Calculated properties

- interface between Si2N2O and Si(001), Si dangling bond (backed by three Si, a centre of the Pb family) near the interface, 0.8 Å into the Si from interface 1, total charge -1, reaction: Si-H + H in a bond of the channel → bare Si + H2: HISS (remark: one path at one site in one model; the bonds that change differ from those named; the same calculation in HSE06 missed its lab check) energy of the initial state relative to the neutral dangling bond alone, H2 in the gas and an electron at the conduction edge of Si 0.06 eV, energy of the transition state relative to the neutral dangling bond alone, H2 in the gas and an electron at the conduction edge of Si 1.31 eV, energy of the final state relative to the neutral dangling bond alone, H2 in the gas and an electron at the conduction edge of Si 0.88 eV